| compound | symmetry | case | method | remark | local p-channel spin population (PAW-sphere projection) [electrons] |
|---|---|---|---|---|---|
| alpha-Al<sub>2</sub>O<sub>3</sub> | - | Ag-on-Al substitution, charge +1, spin 1/2, about C1 symmetry, nucleus: O with 3 Al at 1.86 to 1.99 Å and 1 Ag at 1.96 Å, 1.96 Å from the atom with the most spin | HSE06 | - | 0.020 |
| o-HfO<sub>2</sub> | Pca2<sub>1</sub> | Sc-on-Hf substitution, charge +1, spin 1, about C1 symmetry, nucleus: O with 1 Sc at 2.15 Å and 2 Hf at 2.23 to 2.25 Å, with the most spin, mean of 2 alike | HSE06 | a lower, rearranged state exists; the electron may be partly the host's own | 0.659 |
| β-Ga2O3 | C2/m | Fe on Ga's site next to Mg on Ga's site, charge +1, spin 3/2, on the Ga site with 6 O at a mean 2.00 Å and the Ga site with 6 O at a mean 2.00 Å, about C1 symmetry, nucleus: O with 1 Fe at 1.75 Å, 1 Ga at 1.92 Å and 1 Mg at 2.17 Å, 1.75 Å from the atom with the most spin | HSE06 | the ground state is unsure | 0.123 |
| wurtzite AlN | P63mc | Mg on Al's site next to Zr on Al's site, charge -1, spin 1/2, about Cs symmetry, nucleus: N with 3 Al at 1.86 to 1.87 Å and 1 Zr at 2.25 Å, 2.25 Å from the atom with the most spin | HSE06 | - | 0.004 |
| m-ZrO<sub>2</sub> | - | O interstitial neighboring a Hf-on-Zr substitution, charge -1, spin 1/2, about C1 symmetry, nucleus: O with 2 O at 2.04 to 2.33 Å and 3 Zr at 2.11 to 2.35 Å, part of the defect and with the most spin | HSE06 | this charge is never the stable one | 0.519 |
| wurtzite GaN | P63mc | Cd on Ga's site next to S on N's site, charge +1, spin 1/2, about C1 symmetry, nucleus: N with 3 Ga at 1.90 to 1.92 Å and 1 Cd at 2.10 Å, 3.63 Å from the atom with the most spin | HSE06 | - | 0.054 |